crystal & system & method & remark & transition level above valence band of Si (+1/0) [eV] & transition level above valence band of Si (0/-1) [eV] \\
\hline
Si(001)/SiO2 interface & Si dangling bond (backed by three Si, a model of the Pb1 centre) with added S near the interface, d_int = 0.7 Å (in Si, from interface #2) & HSE06 & one site in one model; a lower structure may be missing; the passivant also bonds to other atoms; this method missed its lab check & 0.11 & 0.62 \\